Q: What does r²SCAN give for Nb21S8 (I4/m) (at T = 300 K)?
A: The third-order force as a percentage of the second-order force for classical thermal displacements is 15, the percentage contribution of four-phonon processes to the scattering of heat-carrying phonons is 5 and the wave-like tunneling share of κ_L in percent is 3.